Computed values

compound & method & remark & log10(k′/s⁻¹), with k′ the pseudo-first-order rate constant at 100 Pa co-reactant and 200 °C & log10(k′/s⁻¹), with k′ the pseudo-first-order rate constant at 100 Pa co-reactant and 300 °C & log10(k′/s⁻¹), with k′ the pseudo-first-order rate constant at 100 Pa co-reactant and 400 °C \\
\hline
the gas-phase reaction GeBr4 + H2O → GeBr3(OH) + HBr & transition-state theory on PBE0-D3(BJ) & not checked against measurements; the barrier from the reactants' complex may be much higher & -7.2 & -5.4 & -4.2 \\